Q: What does DFT-r2SCAN give for trigonal Ag1 In2 Ni1 Pd1 (space group #156)?
A: The density of states within about 0.4 eV of the Fermi level is 0.466 states/eV per atom.

Q: What does DFT-r2SCAN give for Zn substituting for Fe in D019 Fe3Sn (space group P63/mmc) (1 in 18)?
A: The density of states within about 0.4 eV of the Fermi level is 0.528 states/eV per atom, the spin polarisation near the Fermi level is -33.33 %, the net spin moment of the cell is 45.58 μB and the largest spin moment on one atom is 2.825 μB.